DFT results

neon–sodium neutral-atom pair in isolation, lowest electronic state found, relative to the separated-atom limit by scalar-relativistic CCSD(T) (remark: not checked against measurements) → interaction energy (0.8 Å apart) 83.84 eV, interaction energy (0.9 Å apart) 56.68 eV, interaction energy (1 Å apart) 35.10 eV, interaction energy (1.1 Å apart) 21.48 eV, interaction energy (1.2 Å apart) 13.16 eV, interaction energy (1.3 Å apart) 8.100 eV
titanium–nickel neutral-atom pair in isolation, lowest electronic state found, relative to the separated-atom limit by scalar-relativistic r²SCAN (remark: not checked against measurements; r2SCAN's free Ti atom has a configuration that isn't the lowest in CCSD(T)) → interaction energy (1.4 Å apart) 4.312 eV, interaction energy (1.5 Å apart) 1.232 eV, interaction energy (1.6 Å apart) -0.533 eV, interaction energy (1.8 Å apart) -2.080 eV
an isolated pair of neutral Co and Xe atoms, lowest electronic state found, relative to the separate atoms by scalar-relativistic Hartree-Fock (remark: not checked against measurements) → interaction energy (1.3 Å apart) 49.25 eV, interaction energy (1.4 Å apart) 34.18 eV, interaction energy (1.5 Å apart) 24.41 eV, interaction energy (1.6 Å apart) 17.71 eV, interaction energy (1.8 Å apart) 9.482 eV, interaction energy (2 Å apart) 5.665 eV
helium–beryllium neutral-atom pair in isolation, lowest electronic state found, relative to the separated-atom limit by scalar-relativistic PBE0 (remark: not checked against measurements) → interaction energy (0.6 Å apart) 24.89 eV, interaction energy (0.7 Å apart) 15.15 eV, interaction energy (0.8 Å apart) 9.578 eV, interaction energy (0.9 Å apart) 6.355 eV, interaction energy (1 Å apart) 4.461 eV, interaction energy (1.1 Å apart) 3.316 eV
beryllium–platinum neutral-atom pair in isolation, lowest electronic state found, relative to the separated-atom limit by scalar-relativistic CCSD(T) (remark: not checked against measurements; lacks spin-orbit coupling, which matters here) → interaction energy (1.3 Å apart) 5.103 eV, interaction energy (1.4 Å apart) 1.372 eV, interaction energy (1.5 Å apart) -0.939 eV, interaction energy (1.6 Å apart) -2.311 eV
copper–palladium neutral-atom pair in isolation, lowest electronic state found, relative to the separated-atom limit by scalar-relativistic MP2 (remark: not checked against measurements) → interaction energy (1.6 Å apart) 7.696 eV, interaction energy (2 Å apart) -0.433 eV, interaction energy (2.2 Å apart) -0.666 eV
fluorine–cadmium neutral-atom pair in isolation, lowest electronic state found, relative to the separated-atom limit by scalar-relativistic PBE0 (remark: not checked against measurements) → interaction energy (0.2 Å apart) 8068.4 eV, interaction energy (0.25 Å apart) 4973.2 eV, interaction energy (0.3 Å apart) 3250.0 eV, interaction energy (0.35 Å apart) 2243.1 eV, interaction energy (0.4 Å apart) 1613.5 eV, interaction energy (0.45 Å apart) 1179.2 eV
lithium–tantalum neutral-atom pair in isolation, lowest electronic state found, relative to the separated-atom limit by scalar-relativistic LDA (remark: not checked against measurements) → interaction energy (0.125 Å apart) 9206.1 eV, interaction energy (0.15 Å apart) 6572.9 eV, interaction energy (0.2 Å apart) 3634.8 eV, interaction energy (0.25 Å apart) 2198.6 eV, interaction energy (0.3 Å apart) 1429.7 eV, interaction energy (0.35 Å apart) 975.8 eV
palladium–tellurium neutral-atom pair in isolation, lowest electronic state found, relative to the separated-atom limit by scalar-relativistic Hartree-Fock (remark: not checked against measurements) → interaction energy (1.4 Å apart) 46.97 eV, interaction energy (1.5 Å apart) 29.93 eV, interaction energy (1.6 Å apart) 18.78 eV, interaction energy (1.8 Å apart) 6.847 eV, interaction energy (2 Å apart) 1.908 eV, interaction energy (2.2 Å apart) 0.045 eV
sulfur–strontium neutral-atom pair in isolation, lowest electronic state found, relative to the separated-atom limit by scalar-relativistic CCSD(T) (remark: not checked against measurements) → interaction energy (0.2 Å apart) 11183.9 eV, interaction energy (0.25 Å apart) 6854.8 eV, interaction energy (0.3 Å apart) 4468.8 eV, interaction energy (0.35 Å apart) 3084.6 eV, interaction energy (0.4 Å apart) 2231.0 eV, interaction energy (0.45 Å apart) 1638.8 eV
zinc–barium neutral-atom pair in isolation, lowest electronic state found, relative to the separated-atom limit by scalar-relativistic Hartree-Fock (remark: not checked against measurements) → interaction energy (0.7 Å apart) 782.6 eV, interaction energy (0.8 Å apart) 471.9 eV, interaction energy (0.9 Å apart) 287.3 eV, interaction energy (1 Å apart) 180.3 eV, interaction energy (1.1 Å apart) 117.6 eV, interaction energy (1.2 Å apart) 79.28 eV
an isolated pair of neutral F and Sr atoms, lowest electronic state found, relative to the separate atoms by scalar-relativistic CCSD(T) (remark: not checked against measurements) → interaction energy (0.15 Å apart) 11267.3 eV, interaction energy (0.2 Å apart) 6609.9 eV, interaction energy (0.25 Å apart) 4196.3 eV, interaction energy (0.3 Å apart) 2758.1 eV, interaction energy (0.35 Å apart) 1877.7 eV, interaction energy (0.4 Å apart) 1323.2 eV
an isolated pair of neutral Al and Tc atoms, lowest electronic state found, relative to the separate atoms by scalar-relativistic LDA (remark: not checked against measurements) → interaction energy (1.1 Å apart) 59.35 eV, interaction energy (1.2 Å apart) 37.36 eV, interaction energy (1.3 Å apart) 23.18 eV, interaction energy (1.4 Å apart) 13.99 eV, interaction energy (1.5 Å apart) 7.711 eV, interaction energy (1.6 Å apart) 3.653 eV
bromine–cesium neutral-atom pair in isolation, lowest electronic state found, relative to the separated-atom limit by scalar-relativistic ωB97M-V (remark: not checked against measurements) → interaction energy (2.2 Å apart) 0.532 eV, interaction energy (2.4 Å apart) -2.019 eV, interaction energy (2.6 Å apart) -3.340 eV
phosphorus–iridium neutral-atom pair in isolation, lowest electronic state found, relative to the separated-atom limit by scalar-relativistic LDA (remark: not checked against measurements) → interaction energy (0.6 Å apart) 889.0 eV, interaction energy (0.7 Å apart) 523.3 eV, interaction energy (0.8 Å apart) 317.3 eV
an isolated pair of neutral Y and Hf atoms, lowest electronic state found, relative to the separate atoms by scalar-relativistic r²SCAN (remark: not checked against measurements; lacks spin-orbit coupling, which matters here) → interaction energy (1.1 Å apart) 139.2 eV, interaction energy (1.2 Å apart) 89.34 eV, interaction energy (1.3 Å apart) 57.72 eV, interaction energy (1.4 Å apart) 37.43 eV, interaction energy (1.5 Å apart) 23.90 eV, interaction energy (1.6 Å apart) 14.97 eV